First-principles data

[HSE06] BiSb7S6Se6, sheet (remark: doubtful: it includes the strain energy of another functional's geometry): mixing enthalpy ΔH_mix with respect to Bi4S3Se3 and Sb4S3Se3 in the same 2D structure = -1.140 meV per atom